DFT results

glassy HfSiO₄, one H2O molecule by rev-vdW-DF2 on r2SCAN+rVV10 geometries (remark: not checked against measurements; a learned potential made the glass; for the intact gas, which may also react with the glass; in some cells a lower path may be missing, or the barrier is only a lower bound for its path, or the gas only turns or shifts at the saddle, or one of the path's saddles is unconfirmed, so the barrier may be too low) => 5-cell median of the bottleneck energy on the easiest permeation path through the glass, relative to the permeant in vacuum 0.58 eV, median diffusion barrier over 5 cells (highest point on the lowest-barrier path through the glass, relative to the lowest-energy site) 1.64 eV
the gas-phase reaction [AlMe2(OAc)]2 → 2 AlMe2(OAc) by a collision-limit estimate on CCSD(T)//PBE0-D3(BJ) (remark: not checked against measurements) => upper-limit estimate of log10(k_∞ / s⁻¹) at T = 200 °C 6.0, upper-limit estimate of log10(k_∞ / s⁻¹) at T = 300 °C 8.3, upper-limit estimate of log10(k_∞ / s⁻¹) at T = 400 °C 9.9
amorphous In-Zn oxide (In:Zn = 1:1), O atom (bonded to 1 In and 3 Zn; to 1 In and 4 Zn without the defect; 3.95 Å from the defect) at interstitial H (charge +1; as a hydroxyl; nearest metals Zn at 2.4 Å, In at 2.5 Å, Zn at 2.6 Å, In at 2.7 Å and Zn at 2.7 Å) by r²SCAN (remark: such values missed their lab check; a learned potential made the glass; includes a lasting rearrangement of the glass) => C_Q (e²qQ/h) of ¹⁷O 1.28 MHz, quadrupolar asymmetry 0.39
[La(HO₂)₃(H₂O)₃] species in an aqueous medium, roughly tricapped trigonal prismatic, singlet, ligand bound by 3 O and 3 OH, protonated at coordinated O ×3; ligand, in any protonation state: peroxide by B3LYP-D4/C-PCM with 12 explicit outer waters => mean length of the bonds between La and ligand O 2.486 angstrom, mean bond length from La to the ligand's OH 2.660 Å, ⟨r(La–OH2)⟩ 2.681 angstrom, number of hydrogen bonds donated to outer-sphere water molecules 9, number of solute–outer water hydrogen bonds with the solute as acceptor 9